Computed values

Ti2Ba3O6 (I4/mmm) by r2SCAN+U => color coordinate L* 45, a* -1, colour coordinate b* 1, CIELAB chroma 1
Ni8BP2 (C2/m) by r2SCAN => color coordinate L* 77, a* 2, colour coordinate b* 2, CIELAB chroma 2
Pd3Mn2 (I4/mmm) by r2SCAN => color coordinate L* 83, a* -1, colour coordinate b* 0.00, CIELAB chroma 1
Bi2InSe4 (R-3m) by r2SCAN+rVV10 => color coordinate L* 71, a* 3, colour coordinate b* -7, CIELAB chroma 8